Simulation summary

the decomposition of the NH adsorbate to H and N adatoms on silicon-terminated CoSi2(111) was studied in harmonic transition-state theory on optB88-vdW//rev-vdW-DF2 (remark: the same calculation in rev-vdW-DF2 missed its lab check on barriers), where its log10 of the forward rate constant in s⁻¹ (200 °C) equals -3.3, its log10 of the forward rate constant in s⁻¹ (300 °C) equals -0.4 and its log10 of the forward rate constant in s⁻¹ (400 °C) equals 1.6. Within harmonic transition-state theory on rev-vdW-DF2, the bond scission of adsorbed Mo(CO)4 that gives Mo(CO)3* and CO* on the Si-terminated (110) surface of Mo5Si3 (remark: this method missed its lab check on barriers) is found to have a log10 of the forward rate constant in s⁻¹ (200 °C) of 11.5, a log10 of the forward rate constant in s⁻¹ (300 °C) of 11.7, a log10 of the forward rate constant in s⁻¹ (400 °C) of 11.9 and a log10 of the backward rate constant in s⁻¹ (300 °C, per site at unit coverages) of 7.8. Within harmonic transition-state theory on r²SCAN+rVV10//rev-vdW-DF2, the Ni(CH2CHCH)* ⟶ Ni* + CH2CHCH* dissociation on the Si-terminated (111) facet of NiSi2 (remark: the same calculation in rev-vdW-DF2 missed its lab check on barriers; the saddle is mainly another motion than the bond's breaking) is found to have a log10 of the forward rate constant in s⁻¹ (200 °C) of 5.5, a log10 of the forward rate constant in s⁻¹ (300 °C) of 6.8, a log10 of the forward rate constant in s⁻¹ (400 °C) of 7.8 and a log10 of the backward rate constant in s⁻¹ (300 °C, per site at unit coverages) of 2.4. Within harmonic transition-state theory on r²SCAN+rVV10//rev-vdW-DF2, the reaction Ta(CH3O)* + H* → Ta* + CH3OH* on Si-terminated TaSi2(10-12) (remark: the same calculation in rev-vdW-DF2 missed its lab check on barriers; the saddle is only one stage's, and another may be higher; DFT didn't follow the whole path) is found to have a log10 of the forward rate constant in s⁻¹ (200 °C, per site at unit coverages) of -15.4, a log10 of the forward rate constant in s⁻¹ (300 °C, per site at unit coverages) of -10.5, a log10 of the forward rate constant in s⁻¹ (400 °C, per site at unit coverages) of -7.1 and a log10 of the backward rate constant in s⁻¹ (300 °C, per site at unit coverages) of 11.9. the reaction CCCC* → 2 C2* on Mo(110) was studied in harmonic transition-state theory on RPBE//rev-vdW-DF2, where its log10 of the forward rate constant in s⁻¹ (200 °C) equals 7.1, its log10 of the forward rate constant in s⁻¹ (300 °C) equals 8.1, its log10 of the forward rate constant in s⁻¹ (400 °C) equals 8.9 and its log10 of the backward rate constant in s⁻¹ (300 °C, per site at unit coverages) equals -0.4. the decomposition of SiH2Br* into SiHBr* and H* over the Mo/Si-terminated (110) facet of MoSi2 in its tetragonal phase was studied in harmonic transition-state theory on rev-vdW-DF2 (remark: this method missed its lab check on barriers; a lower path, on which other bonds change too, may exist; further bonds break past the saddle), where its log10 of the forward rate constant in s⁻¹ (200 °C) equals 7.7, its log10 of the forward rate constant in s⁻¹ (300 °C) equals 8.6, its log10 of the forward rate constant in s⁻¹ (400 °C) equals 9.1 and its log10 of the backward rate constant in s⁻¹ (300 °C, per site at unit coverages) equals 8.3. the reaction CH3C(C)CHC(CH2)CH3* → CH3C(C)CHC(CH)CH3* + H* on Ru(0001) was studied in harmonic transition-state theory on r²SCAN+rVV10//rev-vdW-DF2 (remark: the same calculation in rev-vdW-DF2 missed its lab check on barriers), where its log10 of the forward rate constant in s⁻¹ (200 °C) equals 11.5, its log10 of the forward rate constant in s⁻¹ (300 °C) equals 11.8, its log10 of the forward rate constant in s⁻¹ (400 °C) equals 12.0 and its log10 of the backward rate constant in s⁻¹ (300 °C, per site at unit coverages) equals 5.4. CH3CH(C)NCHCNCCH(a) → CH3CH(C)NCHCNC(a) + CH(a) on the nickel (111) surface was studied in harmonic transition-state theory on RPBE//rev-vdW-DF2 (remark: the saddle has no imaginary mode on a rigid slab; the surface itself rearranges), where its log10 of the forward rate constant in s⁻¹ (200 °C) equals 3.8, its log10 of the forward rate constant in s⁻¹ (300 °C) equals 5.3, its log10 of the forward rate constant in s⁻¹ (400 °C) equals 6.4 and its log10 of the backward rate constant in s⁻¹ (300 °C, per site at unit coverages) equals 3.9. the elementary step C2H5* + O* → C2H4* + OH* on Cu(111) was studied in harmonic transition-state theory on r²SCAN+rVV10//rev-vdW-DF2 (remark: the same calculation in rev-vdW-DF2 missed its lab check on barriers), where its log10 of the forward rate constant in s⁻¹ (200 °C, per site at unit coverages) equals 5.7, its log10 of the forward rate constant in s⁻¹ (300 °C, per site at unit coverages) equals 7.0, its log10 of the forward rate constant in s⁻¹ (400 °C, per site at unit coverages) equals 7.8 and its log10 of the backward rate constant in s⁻¹ (300 °C, per site at unit coverages) equals 2.4. Within harmonic transition-state theory on RPBE//rev-vdW-DF2, the reaction NH* + O* → OH* + N* on Al-terminated γ-TiAl(110) is found to have a log10 of the forward rate constant in s⁻¹ (200 °C, per site at unit coverages) of 1.4, a log10 of the forward rate constant in s⁻¹ (300 °C, per site at unit coverages) of 3.4, a log10 of the forward rate constant in s⁻¹ (400 °C, per site at unit coverages) of 4.8 and a log10 of the backward rate constant in s⁻¹ (300 °C, per site at unit coverages) of 6.9. Within harmonic transition-state theory on r²SCAN+rVV10//rev-vdW-DF2, the reaction TiBr4* + H* → TiBr3* + HBr* on Si-terminated C54-TiSi2(111) (remark: the same calculation in rev-vdW-DF2 missed its lab check on barriers) is found to have a log10 of the forward rate constant in s⁻¹ (200 °C, per site at unit coverages) of 0.1, a log10 of the forward rate constant in s⁻¹ (300 °C, per site at unit coverages) of 2.5, a log10 of the forward rate constant in s⁻¹ (400 °C, per site at unit coverages) of 4.1 and a log10 of the backward rate constant in s⁻¹ (300 °C, per site at unit coverages) of 10.2. Within harmonic transition-state theory on rev-vdW-DF2, the reaction SiH4* + F* → SiH3* + HF* on Si-terminated NbSi2(10-12) (remark: this method missed its lab check on barriers) is found to have a log10 of the forward rate constant in s⁻¹ (200 °C, per site at unit coverages) of -2.3, a log10 of the forward rate constant in s⁻¹ (300 °C, per site at unit coverages) of 0.5, a log10 of the forward rate constant in s⁻¹ (400 °C, per site at unit coverages) of 2.5 and a log10 of the backward rate constant in s⁻¹ (300 °C, per site at unit coverages) of 7.7. Within harmonic transition-state theory on RPBE//rev-vdW-DF2, Cl atom transfer from adsorbed SiCl2OH to the Si-terminated Mo3Si(110) surface, leaving SiClOH* is found to have a log10 of the forward rate constant in s⁻¹ (200 °C) of 8.7, a log10 of the forward rate constant in s⁻¹ (300 °C) of 9.3, a log10 of the forward rate constant in s⁻¹ (400 °C) of 9.8 and a log10 of the backward rate constant in s⁻¹ (300 °C, per site at unit coverages) of 11.7. the reaction TaH3(Cp)* → TaH3* + (Cp)* on N-terminated ε-TaN(10-11) was studied in harmonic transition-state theory on r²SCAN+rVV10//rev-vdW-DF2 (remark: the same calculation in rev-vdW-DF2 missed its lab check on barriers; a much lower path may exist; DFT didn't follow the whole path), where its log10 of the forward rate constant in s⁻¹ (200 °C) equals -6.2, its log10 of the forward rate constant in s⁻¹ (300 °C) equals -2.8, its log10 of the forward rate constant in s⁻¹ (400 °C) equals -0.4 and its log10 of the backward rate constant in s⁻¹ (300 °C, per site at unit coverages) equals 2.4. Within harmonic transition-state theory on optB88-vdW//rev-vdW-DF2, the reaction Ti(N(CH3)2)2(C2H5)Cl* + H* → Ti(N(CH3)2)2Cl* + C2H6* on Al-terminated Al3Ti(110) (remark: the same calculation in rev-vdW-DF2 missed its lab check on barriers) is found to have a log10 of the forward rate constant in s⁻¹ (200 °C, per site at unit coverages) of 7.6, a log10 of the forward rate constant in s⁻¹ (300 °C, per site at unit coverages) of 8.7, a log10 of the forward rate constant in s⁻¹ (400 °C, per site at unit coverages) of 9.5 and a log10 of the backward rate constant in s⁻¹ (300 °C, per site at unit coverages) of -1.5. Within harmonic transition-state theory on RPBE//rev-vdW-DF2, the surface reaction SiH_ads → H_ads + Si_ads on the mixed Ni–Si termination of NiSi(111) is found to have a log10 of the forward rate constant in s⁻¹ (200 °C) of 7.1, a log10 of the forward rate constant in s⁻¹ (300 °C) of 8.2, a log10 of the forward rate constant in s⁻¹ (400 °C) of 8.9 and a log10 of the backward rate constant in s⁻¹ (300 °C, per site at unit coverages) of 5.8. Al–ligand bond scission in Al(N(CH3)2)F* yielding AlF* and N(CH3)2* on the Al/Ni-terminated (110) surface of NiAl was studied in harmonic transition-state theory on rev-vdW-DF2 (remark: this method missed its lab check on barriers), where its log10 of the forward rate constant in s⁻¹ (200 °C) equals 1.6, its log10 of the forward rate constant in s⁻¹ (300 °C) equals 3.5, its log10 of the forward rate constant in s⁻¹ (400 °C) equals 4.8 and its log10 of the backward rate constant in s⁻¹ (300 °C, per site at unit coverages) equals 10.6. Within harmonic transition-state theory on rev-vdW-DF2, the loss of one I atom from adsorbed CoI2 to the Co/Si-terminated CoSi(100) surface, leaving CoI* and I* (remark: this method missed its lab check on barriers) is found to have a log10 of the forward rate constant in s⁻¹ (200 °C) of 5.0, a log10 of the forward rate constant in s⁻¹ (300 °C) of 6.3, a log10 of the forward rate constant in s⁻¹ (400 °C) of 7.2 and a log10 of the backward rate constant in s⁻¹ (300 °C, per site at unit coverages) of 11.2. the reaction Ru(acac)2(CO)* → Ru(acac)(CO)* + acac* on Ru/Si-terminated CsCl-type RuSi(110) (acac: acetylacetonate) was studied in harmonic transition-state theory on rev-vdW-DF2 (remark: this method missed its lab check on barriers), where its log10 of the forward rate constant in s⁻¹ (200 °C) equals 9.0, its log10 of the forward rate constant in s⁻¹ (300 °C) equals 9.6, its log10 of the forward rate constant in s⁻¹ (400 °C) equals 10.1 and its log10 of the backward rate constant in s⁻¹ (300 °C, per site at unit coverages) equals 6.6. the loss of one Br atom from adsorbed Ti(NH2)Br4 to the N/Ti-terminated TiN(100) surface, leaving Ti(NH2)Br3* and Br* was studied in harmonic transition-state theory on r²SCAN+rVV10//rev-vdW-DF2 (remark: the same calculation in rev-vdW-DF2 missed its lab check on barriers), where its log10 of the forward rate constant in s⁻¹ (200 °C) equals 7.0, its log10 of the forward rate constant in s⁻¹ (300 °C) equals 8.0, its log10 of the forward rate constant in s⁻¹ (400 °C) equals 8.6 and its log10 of the backward rate constant in s⁻¹ (300 °C, per site at unit coverages) equals -0.6. CH2C(O)CHCHCHCH(a) → CH2C(O)CHCCHCH(a) + H(a) on the Rh(111) facet was studied in harmonic transition-state theory on optB88-vdW//rev-vdW-DF2 (remark: the same calculation in rev-vdW-DF2 missed its lab check on barriers), where its log10 of the forward rate constant in s⁻¹ (200 °C) equals 8.3, its log10 of the forward rate constant in s⁻¹ (300 °C) equals 9.2, its log10 of the forward rate constant in s⁻¹ (400 °C) equals 9.8 and its log10 of the backward rate constant in s⁻¹ (300 °C, per site at unit coverages) equals 8.2. Within harmonic transition-state theory on r²SCAN+rVV10//rev-vdW-DF2, CH2CCH2(a) → CH2CCH(a) + H(a) on the Ir(211) facet (remark: the same calculation in rev-vdW-DF2 missed its lab check on barriers) is found to have a log10 of the forward rate constant in s⁻¹ (200 °C) of 9.5, a log10 of the forward rate constant in s⁻¹ (300 °C) of 10.1, a log10 of the forward rate constant in s⁻¹ (400 °C) of 10.5, a log10 of the backward rate constant in s⁻¹ (300 °C, per site at unit coverages) of 3.1 and a log10 of the reaction probability per collision from the gas (300 °C) of 0.0. the reaction CH3CH* → CH3* + CH* on W(110) was studied in harmonic transition-state theory on RPBE//rev-vdW-DF2, where its log10 of the forward rate constant in s⁻¹ (200 °C) equals 4.7, its log10 of the forward rate constant in s⁻¹ (300 °C) equals 6.3, its log10 of the forward rate constant in s⁻¹ (400 °C) equals 7.4 and its log10 of the backward rate constant in s⁻¹ (300 °C, per site at unit coverages) equals -3.3. the reaction Ir(Me-amd)(CO)2* → Ir(CH3NC(CH3)NCH2)(CO)2* + H* on Al/Ir-terminated IrAl(110) (Me-amd: N,N'-dimethylacetamidinate) was studied in harmonic transition-state theory on optB88-vdW//rev-vdW-DF2 (remark: the same calculation in rev-vdW-DF2 missed its lab check on barriers), where its log10 of the forward rate constant in s⁻¹ (200 °C) equals 6.9, its log10 of the forward rate constant in s⁻¹ (300 °C) equals 8.2, its log10 of the forward rate constant in s⁻¹ (400 °C) equals 9.0, its log10 of the backward rate constant in s⁻¹ (300 °C, per site at unit coverages) equals 6.4 and its log10 of the reaction probability per collision from the gas (300 °C) equals 0.0. Within harmonic transition-state theory on rev-vdW-DF2, H atom transfer from adsorbed CH2OH to the Al-terminated RuAl(100) surface, leaving HCHO* (remark: this method missed its lab check on barriers) is found to have a log10 of the forward rate constant in s⁻¹ (200 °C) of 8.4, a log10 of the forward rate constant in s⁻¹ (300 °C) of 9.1, a log10 of the forward rate constant in s⁻¹ (400 °C) of 9.6 and a log10 of the backward rate constant in s⁻¹ (300 °C, per site at unit coverages) of 5.4. the reaction SiClI2* → SiClI* + I* on Ni-terminated δ-Ni2Si(100) (axes b < a < c) was studied in harmonic transition-state theory on r²SCAN+rVV10//rev-vdW-DF2 (remark: the same calculation in rev-vdW-DF2 missed its lab check on barriers; a bond is so stretched that an adsorbate may be little more than its pieces; the path may not begin at the reactant's pose; no saddle was found on the path), where its log10 of the forward rate constant in s⁻¹ (200 °C) equals 12.8, its log10 of the forward rate constant in s⁻¹ (300 °C) equals 12.9 and its log10 of the forward rate constant in s⁻¹ (400 °C) equals 13.0. CH3CH(ads) → CH3C(ads) + H(ads) on Si-terminated tetragonal WSi2(112) was studied in harmonic transition-state theory on optB88-vdW//rev-vdW-DF2 (remark: the same calculation in rev-vdW-DF2 missed its lab check on barriers; the surface itself rearranges), where its log10 of the forward rate constant in s⁻¹ (200 °C) equals 6.1, its log10 of the forward rate constant in s⁻¹ (300 °C) equals 7.3 and its log10 of the forward rate constant in s⁻¹ (400 °C) equals 8.2. the reaction AlH(Cp)* → Al(Cp)* + H* on Al/Co-terminated CoAl(110) was studied in harmonic transition-state theory on rev-vdW-DF2 (remark: this method missed its lab check on barriers), where its log10 of the forward rate constant in s⁻¹ (200 °C) equals 12.9, its log10 of the forward rate constant in s⁻¹ (300 °C) equals 12.9, its log10 of the forward rate constant in s⁻¹ (400 °C) equals 12.9 and its log10 of the backward rate constant in s⁻¹ (300 °C, per site at unit coverages) equals 8.1.